r2SCAN gives monoclinic ordered Cu2Si0.5Ge0.5S3 (space group Cm) (same cell size and shape as Cu4SiGeSe6) an average nearest-neighbor distance of 2.254 angstrom and an average nearest-neighbor distance at the 4-coordinate S site of 2.412 angstrom.
r2SCAN predicts that SrAgZn (space group P4/nmm) (on the lattice of SrPtZn) has an average nearest-neighbor distance of 2.828 angstrom and an average nearest-neighbor distance at the 4-coordinate Ag site of 2.631 angstrom.
r2SCAN predicts that rhombohedral Mg4SnS4Te (space group R3m) (same cell size and shape as Cd4SnS4Te) has an average nearest-neighbor distance of 2.736 angstrom and an average nearest-neighbor distance at the 6-coordinate Mg site of 2.772 angstrom.
r2SCAN predicts that orthorhombic Au2CdPbS2Se2 (space group Fmm2) (same cell size and shape as Ag2CdPbS2Se2) has an average nearest-neighbor distance of 2.532 angstrom and an average nearest-neighbor distance at the 4-coordinate Au site of 2.546 angstrom.
r2SCAN predicts that La4Te3SeS3 (space group C2) (on the lattice of Y4Te3SeS3) has an average nearest-neighbor distance of 2.799 angstrom and an average nearest-neighbor distance at the 7-coordinate La site of 2.979 angstrom.
r2SCAN gives CdRh2O4 (space group Fd-3m) (on the lattice of ZnRh2O4) an average nearest-neighbor distance of 2.013 angstrom and an average nearest-neighbor distance at the 4-coordinate Cd site of 2.085 angstrom.
HSE06 gives rhombohedral RbAu3Si (space group R3m) (+1.5% (11-20) biaxial strain, out-of-plane dimension fixed) an average nearest-neighbor distance of 2.660 angstrom, a minimum first-shell coordination distance d_min of Si of 2.461 angstrom and a longest center-to-vertex distance in the Si coordination polyhedron of 2.667 angstrom.
r²SCAN+D3(BJ) predicts that Pt2S2SeTe (space group Pm) (+1.5% shear strain between [010] and [100]) has an average nearest-neighbor distance of 2.479 angstrom, a minimum first-shell coordination distance d_min of S of 2.436 angstrom and a longest center-to-vertex distance in the S coordination polyhedron of 2.480 angstrom.
r²SCAN+D3(BJ) gives monoclinic ZrS3 (space group P2_1/m) (+2.25% axial strain along [100] at fixed cross-section) an average nearest-neighbor distance of 2.330 angstrom, a minimum first-shell coordination distance d_min of Zr of 2.601 angstrom and a longest center-to-vertex distance in the Zr coordination polyhedron of 2.766 angstrom.
r2SCAN gives tetragonal TiMoN (space group P4/nmm) (same cell size and shape as HfMoN) an average nearest-neighbor distance of 2.101 angstrom and an average nearest-neighbor distance at the 5-coordinate Ti site of 2.213 angstrom.
r2SCAN predicts that trigonal Au2GeSTe2 (space group P3m1) (same cell size and shape as In2GeSTe2) (remark: doubtful: a control may not isolate what it is meant to, or may not be quite as described) has an average nearest-neighbor distance of 2.777 angstrom and an average nearest-neighbor distance at the 6-coordinate Au site of 2.961 angstrom.
HSE06 gives MgZn4SSe4 (space group I-4m2) (+2% uniaxial strain along [001], other dimensions held) an average nearest-neighbor distance of 2.467 angstrom, a minimum first-shell coordination distance d_min of Se of 2.481 angstrom and a longest center-to-vertex distance in the Se coordination polyhedron of 2.572 angstrom.
r2SCAN predicts that zincblende ZnS (space group F-43m) (-3% (111) biaxial strain, out-of-plane dimension fixed) has an average nearest-neighbor distance of 2.284 angstrom, a minimum first-shell coordination distance d_min of S of 2.284 angstrom and a longest center-to-vertex distance in the S coordination polyhedron of 2.294 angstrom.
HSE06 predicts that hexagonal NaIrTe2 (space group P6_3/mmc) (+1.5% (0001) biaxial strain, out-of-plane dimension fixed) has an average nearest-neighbor distance of 2.861 angstrom, a minimum first-shell coordination distance d_min of Na of 3.370 angstrom and a longest center-to-vertex distance in the Na coordination polyhedron of 3.370 angstrom.
r2SCAN predicts that D022 TaPd3 (+3% (001) biaxial strain, out-of-plane dimension fixed) has an average nearest-neighbor distance of 2.833 angstrom, a minimum first-shell coordination distance d_min of Pd of 2.833 angstrom and a longest center-to-vertex distance in the Pd coordination polyhedron of 2.837 angstrom.
r2SCAN gives tetragonal Mo3Ru (space group P4/mmm) (same cell size and shape as Ta3Ru) an average nearest-neighbor distance of 2.779 angstrom and a mean first-shell distance ⟨R⟩ for the Mo site of 2.932 angstrom.